Formula  Case  Method  Remark  Result
non-crystalline GeS2  one HCl molecule  transition-state theory on PBE0-D3(BJ) on r2SCAN+rVV10 geometries  not checked against measurements; a learned potential made the glass; may hold only below about 10^4 Pa; for the intact gas, which may also react with the glass; may be too low, as a cell with no path isn't counted; uncertain by an order of magnitude or more; a real film may be far more permeable; in some cells the top is approximate, as no saddle converged  log10 permeability in mol/(m s Pa) at 25 °C (dilute-gas limit, median of 4 cells) -19.3
non-crystalline GeSe2  one H2 molecule  transition-state theory on r2SCAN+rVV10  not checked against measurements; a learned potential made the glass; uncertain by an order of magnitude or more; a real film may be far more permeable  log10 permeability in mol/(m s Pa) at 25 °C (dilute-gas limit, median of 5 cells) -19.0; log10 permeability in mol/(m s Pa) at 200 °C (dilute-gas limit, median of 5 cells) -16.5; log10 permeability in mol/(m s Pa) at 400 °C (dilute-gas limit, median of 5 cells) -15.2
amorphous SiO2 of ordinary density, built by bond switching  one Cl2 molecule  transition-state theory on r2SCAN+rVV10  not checked against measurements; the glass is a bond-switching model; uncertain by an order of magnitude or more; a real film may be far more permeable  log10 permeability in mol/(m s Pa) at 200 °C (dilute-gas limit, median of 5 cells) -33.0; log10 permeability in mol/(m s Pa) at 400 °C (dilute-gas limit, median of 5 cells) -27.9; log10 permeability in mol/(m s Pa) at 900 °C (dilute-gas limit, median of 5 cells) -22.6